First-principles data

BiFeIrO₆(101̄2) slab [P3̄1c, #163], terminated by O over O, O and O
functional: r²SCAN
direction-averaged surface stress (tensile positive): 1.5 N/m

Co4Pt [I4/m], (110) surface, ending in Co over Co and Pt
functional: r²SCAN
direction-averaged surface stress (tensile positive): -0.3 N/m

Ti₆AuGa(110) slab [Pm3̄, #200], terminated by a half layer of Ti over 2 Ti and AuGa
functional: r²SCAN
direction-averaged surface stress (tensile positive): 0.5 N/m

Ca2Pt3O8 [R-3m], (0001) surface, ending in Ca over 3 O
functional: r²SCAN
direction-averaged surface stress (tensile positive): -0.8 N/m